First-principles data

Calculations on randomly placed La atoms on Si sites in LaSi2 [I41/amd] (6.2 per 100 lattice sites, or 9% of the Si sites) with GGA-PBEsol (remark: from only two cells; the lattice partly rebuilt itself on relaxing; a cell changed shape, which a film might not allow) yield a typical spacing from one lanthanum atom to the closest other lanthanum atom of 3.44 Å, a typical separation of La from its nearest Si neighbour of 3.04 Å and a typical spacing from one silicon atom to the closest other silicon atom of 2.40 Å.